First-principles data

Q: What does r2SCAN-D4//ωB97X-D3(BJ) give for an intermediate of the gas-phase ligand exchange HfI4 + BH3 → HfHI3 + BH2I (singlet, with both the old and the new bonds) (remark: not checked against measurements)?
A: The enthalpy change from the free reactants at 298 K is -88.6 kJ mol⁻¹.

Q: What does r2SCAN+rVV10//rev-vdW-DF2 give for Rh(CH3C(O)CHC(CH2)O)(CO)2* → Rh(CO)2* + CH3C(O)CHC(CH2)O* on Rh(111) (remark: this method puts whole depositions too far uphill; the slab's lower magnetic state isn't used)?
A: The reaction energy at infinite separation of the adsorbed species is 0.27 eV.

Q: What does r2SCAN+rVV10 give for one He atom in organosilicate glass (SiCOH) with CH2 as a quarter of its bridges (modelled as Si32C16O48H32) (at one cell's bottleneck, in a ring of 8 Si, 2 C and 6 O atoms, centred 2.17 Å from the nearest atom of the undisturbed glass, closest contact He to H 2.20 Å, at the transition state) (remark: the glass is a bond-switching model)?
A: The maximum guest harmonic frequency in the frozen-host approximation is 430 cm⁻¹ and the 2nd highest guest harmonic frequency in the frozen-host approximation is 260 cm⁻¹.

Q: What does CCSD(T)//ωB97X-D3(BJ) give for the gas-phase dissociative ionization e⁻ + SnMe(OMe) → SnMe + OCH3⁺ (rearranged) + 2 e⁻ (remark: not checked against measurements)?
A: The Eth (thermochemical, 0 K) is 10.59 eV.

Q: What does DFT (r2SCAN) give for an In atom (bonded to 5 O; 3.82 Å from the defect) at an O vacancy holding one H (charge +1; as H on metal; the missing O was bonded to 1 In and 2 Zn; nearest metals Zn at 2.0 Å, In at 2.1 Å, Zn at 2.3 Å, Ga at 2.8 Å and Ga at 3.0 Å) in amorphous InGaZnO4 (remark: such values missed their lab check, which had only other elements; a learned potential made the glass)?
A: The indium-115 quadrupolar coupling C_Q is 218 MHz and the EFG tensor asymmetry is 0.59.

Q: What does DD-PBE0 on HSE06 geometries give for B on Si's site next to C on N's site in β-Si3N4 in P63/m (charge +1, spin 1/2, on the N site with 3 Si at a mean 1.73 Å, about C1 symmetry, nucleus: Si with 4 N at 1.71 to 1.91 Å, 2.81 Å from the atom with the most spin)?
A: The atomic spin population (Voronoi partitioning) is 0.021 electrons.

Task: estimate the r2SCAN-D4//ωB97X-D3(BJ) result for the gas-phase dissociation RhCp(CO)(N2) → Rh(CO)(N2) + Cp (remark: not checked against measurements).
Answer: bond strength (BDE, 0 K) 3.35 eV

Task: estimate the rev-vdW-DF2//r2SCAN+rVV10 result for AlN(10-10), with one F on each top Al and one H on each top N, after replacing 4.3 N per nm² by 3 F each (cell area 0.93 nm²) (remark: a rebuilt layer, which a real surface needn't reach).
Answer: vacuum level shift relative to the unmodified surface, referenced to the electrostatic potential deep in the slab -2.02 eV

Q: What does optB88-vdW//rev-vdW-DF2 give for the (100) surface of CoSi2 in Fm-3m (outer planes as cut: Si2/Co/Si2/Co at depths of 0.0/1.3/2.7/4.0 Å) (remark: not checked against measurements)?
A: The surface formation energy (at mid-range chemical potentials) is 1.96 J/m^2.

Task: estimate the ωB97M-V//ωB97X-D3(BJ) result for the neutral H loss channel in DEA to gaseous NH2Br leaving NHBr⁻ as a loosely bound complex (remark: not checked against measurements).
Answer: Eth (thermochemical, 0 K) 2.36 eV

Q: What does DD-PBE0 on HSE06 geometries give for Si on Ga's site next to a vacancy of Ga in wurtzite GaN in P63mc (charge -1, spin 1/2, about C1 symmetry, nucleus: Ga with 4 N at 1.92 to 1.95 Å, 1.93 Å from the atom with the most spin) (remark: the isotropic part lacks core polarization)?
A: The gallium-69 contact hyperfine constant is -91.8 MHz and the dipolar hyperfine coupling T(⁶⁹Ga) (A∥ = A_iso + 2T) is 3.29 MHz.

Q: What does r2SCAN-D4//ωB97X-D3(BJ) give for gaseous BClBr (name: bromochloroboron)?
A: The ionization energy (adiabatic) is 7.36 eV.

Q: What does DD-PBE0 on r2SCAN+rVV10 geometries give for perovskite BaTiO3 with 4 Hf for Ti in 8 formula units (one quasi-random cell, stress-free, space group Cc) (remark: not checked against measurements)?
A: The theoretical energy gap is 4.38 eV.

Task: estimate the ωB97M-V//r2SCAN+rVV10 result for the ligand transfer F* + Si(CH3)4 → CH3* + SiF(CH3)3, which hands CH3 to a top Si atom (originally bonded to 3 O and 1 F) on α-cristobalite SiO2(101) with 4.9 F per nm² (1.63 nm² cell) (remark: not checked against measurements).
Answer: energy of adsorption before the reaction step (negative if bound) -0.37 eV, ΔE (separated reactants → separated products) -0.30 eV, energy of reaction from the isolated reactants to the adsorbed products, without desorption -0.67 eV and desorption energy (E_des) of the gas-phase product 0.38 eV

Task: estimate the r2SCAN-D4//ωB97X-D3(BJ) result for the gas-phase dissociative electron attachment e⁻ + LaCl3(NCMe) → LaCl3⁻ + MeCN (NCMe: acetonitrile) (remark: not checked against measurements).
Answer: Eth (thermochemical, 0 K) -0.37 eV

Task: estimate the rev-vdW-DF2 result for an ordered monolayer of the amine C6H7N (R-NH2 → RNH2*, R = phenyl) on bare m-WO3(001) surface (3.69 molecules per square nanometre, with 2 in the computational cell) (remark: this kind of calculation missed its lab check; such changes were mostly too negative).
Answer: vacuum level shift ΔE_vac on coating, excluding band bending -1.70 eV